Calculated properties

cubic SrTiO3 (Pm-3m), Ba substituting for Sr, 1 in 8; r²SCAN (remark: doubtful: the cell's symmetry or starting geometry may have kept it from a lower structure); ΔE$_{sub}$: 0.29 eV
Na$_{2}$LiSbO$_{4}$ (P-6m2), zinc substituting for lithium, at a (0001) biaxial strain of -1% (ordered structure's axes), site fraction 1/4; PBE+D3(BJ) (remark: doubtful: it includes the strain energy of another functional's geometry); ΔE$_{sub}$: -0.23 eV